Ba2IrN (#122) by r2SCAN+rVV10 => lightness in the CIE L*a*b* color space 67, a* 2, b* value -3, C* 4
K4Y3ScO8 (#166) by r2SCAN meta-GGA => formation energy from the elements -3.00 eV atom⁻¹
As2OS2 (#1) by r2SCAN+rVV10 => formation energy from the elements -0.50 eV atom⁻¹
K2EuWO4(PO4) (#73) by r2SCAN meta-GGA => net magnetic moment μ 0.46 μB per atom
Pt2GaGe (Pmmn) by r2SCAN meta-GGA => principal EFG component V_zz at the Ga site 3.35 ×10²¹ V/m², EFG asymmetry parameter η at the Ga site 0.30, absolute value of eQV_zz/h at the gallium nucleus 13.9 MHz, maximum gallium nuclear quadrupole resonance (NQR) frequency 7.03 MHz, principal EFG component V_zz at the Ge site 2.64 ×10²¹ V/m², EFG asymmetry parameter η at the Ge site 0.57
YZrB4 (#71) by r2SCAN meta-GGA => Fermi-level density of states 0.20 per eV per atom
SrZnNi2F8 (#65) by r2SCAN+U => Bader partial charge averaged over Sr sites 1.72 e, Bader partial charge averaged over Zn sites 1.53 e, Bader partial charge averaged over Ni sites 1.51 e, Bader partial charge averaged over F sites -0.78 e
WPdAu (P4/nmm) by r2SCAN meta-GGA => incompressibility 203 GPa
Sc4Mg3In (#139) by r2SCAN meta-GGA => Sc 3d partial density of states at the Fermi level per eV per Sc atom 1.11, In 5s partial density of states at the Fermi level per eV per In atom 0.010, In 5p partial density of states at the Fermi level per eV per In atom 0.17
MgPd5Cu4 (#123) by r2SCAN meta-GGA => formation energy from the elements -0.27 eV atom⁻¹
Sc4Ti3O12 (#2) by r2SCAN+SOC => valence-band spin-splitting energy 0.00 meV, valence-band linear Rashba/Dresselhaus spin-splitting coefficient 0.00 eV Å, spin splitting of the conduction band 0.00 meV, conduction-band spin-splitting coefficient α 0.00 eV Å
MgHfGa6 (#123) by r2SCAN meta-GGA => distance between the nearest magnesium and gallium atoms 2.86 Å, shortest Ga–Ga distance 2.87 Å, distance between the nearest hafnium and gallium atoms 2.89 Å